First-principles data

With r2SCAN, we obtain for AgAu3(0001) [P63/mmc] (7.2 Å thick film) an average nearest-neighbor distance of 2.876 Å, a slab thickness between the outermost nuclei of 4.952 Å and a shortest interatomic distance d_min of 2.866 Å. With r2SCAN, we obtain for Zn3Ni2PtZr3(10-10) [P-62m] (6.0 Å thick film) an average nearest-neighbor distance of 2.524 Å, a slab thickness between the outermost nuclei of 4.522 Å and a shortest interatomic distance d_min of 2.440 Å. With r2SCAN, we obtain for VCrCsCl6(11-20) [P312] (9.3 Å thick film) an average nearest-neighbor distance of 2.460 Å, a slab thickness between the outermost nuclei of 8.899 Å and a shortest interatomic distance d_min of 2.262 Å. Calculations on ZnMgSrGe2(100) [I-4m2] (10.9 Å thick film) with r2SCAN yield an average nearest-neighbor distance of 2.724 Å, a slab thickness between the outermost nuclei of 9.378 Å and a shortest interatomic distance d_min of 2.506 Å. Calculations on SnTa5(010) [Cmmm] (6.8 Å thick film) with r2SCAN yield an average nearest-neighbor distance of 2.846 Å, a slab thickness between the outermost nuclei of 4.619 Å and a shortest interatomic distance d_min of 2.798 Å. With HSE06, we obtain for the (100) surface of SrAgTeF [P4/nmm] (10.7 Å film) an average nearest-neighbor distance of 2.608 Å, a slab thickness between the outermost nuclei of 9.101 Å and a shortest interatomic distance d_min of 2.333 Å. With r2SCAN, we obtain for Cu6Au5Ni(010) [Cmmm] (11.7 Å thick film) an average nearest-neighbor distance of 2.588 Å, a slab thickness between the outermost nuclei of 9.908 Å and a shortest interatomic distance d_min of 2.511 Å. Calculations on Ga2In3As4Sb(11-20) [R3m] (4.2 Å thick film) with r2SCAN yield an average nearest-neighbor distance of 2.503 Å, a slab thickness between the outermost nuclei of 3.296 Å and a shortest interatomic distance d_min of 2.393 Å. Calculations on the (11-20) surface of ZnHfN2 [R-3m] (6.6 Å film) with HSE06 yield an average nearest-neighbor distance of 1.869 Å, a slab thickness between the outermost nuclei of 5.282 Å and a shortest interatomic distance d_min of 1.806 Å. Calculations on ordered TiTa0.5Nb1.5(010) [P-1] (5.3 Å thick film) with r2SCAN yield an average nearest-neighbor distance of 2.678 Å, a slab thickness between the outermost nuclei of 3.839 Å and a shortest interatomic distance d_min of 2.647 Å. With PBEsol, we obtain for a thin (100)-oriented layer of MgCaBa6 (~10 Å thick ({110} of the parent tetragonal lattice), outermost Ca replaced by Eu) an average nearest-neighbor distance of 3.842 Å, a thickness between the outermost atoms of 6.746 Å and a shortest interatomic distance between a substituted site and the remainder of the film of 3.853 Å. With r2SCAN, we obtain for ordered Ta1.5Nb0.5Mo(110) [P4/mmm] (6.8 Å thick film) an average nearest-neighbor distance of 2.752 Å, a slab thickness between the outermost nuclei of 4.651 Å and a shortest interatomic distance d_min of 2.708 Å. Calculations on GaCu2Zr(110) [Fm-3m] (4.3 Å thick film) with r2SCAN yield an average nearest-neighbor distance of 2.667 Å, a slab thickness between the outermost nuclei of 2.853 Å and a shortest interatomic distance d_min of 2.632 Å. With PBEsol, we obtain for the (10-10) surface plane of iron diboride (FeB2) [P63/mmc] (4.8 Å thick film) an average nearest-neighbor distance of 1.796 Å, a slab thickness between the outermost nuclei of 2.988 Å and a shortest interatomic distance d_min of 1.690 Å. With r2SCAN, we obtain for the (010) surface of Ba6NO3F2 [C2/m] (5.9 Å film) an average nearest-neighbor distance of 2.585 Å, a slab thickness between the outermost nuclei of 3.810 Å and a shortest interatomic distance d_min of 2.507 Å. With r2SCAN, we obtain for AlPd2Ti2Sb(110) [I-42d] (4.3 Å thick film) an average nearest-neighbor distance of 2.517 Å, a slab thickness between the outermost nuclei of 2.747 Å and a shortest interatomic distance d_min of 2.444 Å.